Within rev-vdW-DF2, an ordered monolayer of the phosphonic acid C11H25O3P (R-PO(OH)2 → RPO3H* + ½ H2, R = undecyl) on adsorbate-free Cu(100) surface (surface density 3.94 molecules per nm², 1 in each cell) (remark: this kind of calculation missed its lab check) is found to have a monolayer thickness (from the uncoated surface's top atom to the molecules', not counting H) of 13.0 Å. the dissociation of adsorbed Zn(C2H5)2F into adsorbed Zn(C2H5)2 and F on Mo(110) was studied in r2SCAN+rVV10//rev-vdW-DF2 (remark: this method puts whole depositions too far uphill; a bond is so stretched that an adsorbate may be little more than its pieces), where its reaction energy (each species adsorbed separately) equals -0.22 eV. the aqueous oxidation of the Si-Si bond of Si(SiH3)(OH)2-SiH3 (a cluster model of silicon) by H2SO5 (3 further explicit waters, etchant at 1 mol/L, its parts already together, one-step oxidation) was studied in r2SCAN-D4/SMD//B3LYP-D4 (remark: this method missed its lab check; B3LYP-D4 and ωB97M-V disagree, so the saddle may be misplaced), where its Gibbs energy barrier at 25 °C (largest rise from the reactants or any minimum reached first) equals 61.9 kJ/mol and its log10 of the Eyring rate per bond in s⁻¹ (25 °C, 1 mol/L of preassociated etchant) equals 2.0. The prismatic-plane stacking fault on (11-20) in beryllium oxide (BeO) in P63mc (R = 1/2[1-101]) was studied in r2SCAN, where its expansion normal to the fault equals 0.148 Å.